Simulation summary

HSE06 ΔSCF on r2SCAN+rVV10 geometries predicts that a C atom (in C3H7O; bonded to 3 H and C; one of 2 alike) of reacted iPrOH (split into C3H7O (on Si) and H (on O)) on dried amorphous SiO2 surface with strained, exposed Si and a free OH density of 1.4 nm⁻² (surface coverage 0.69 nm⁻²) (remark: its lab check passed, but had no case like this; one small patch, and a learned potential made the glass; the surface is metastable, as it has a lower form; other products may be lower) has a core-level C 1s binding energy (from the vacuum level of the adsorbate-free surface, calibrated to one measured line) of 290.41 eV.